Computed values

[HSE06@PBE] (100)-oriented GeSiO₄ surface in Cmmm, No. 65, film thickness 9.1 Å: E_vac − E_VBM = 9.19 eV
[PBE0@PBE] (112̄0)-oriented wurtzite aluminum arsenide surface, film thickness 8.1 Å: E_vac − E_VBM = 6.27 eV [lab value: AlAs (F-43m): ionisation energy 6 eV]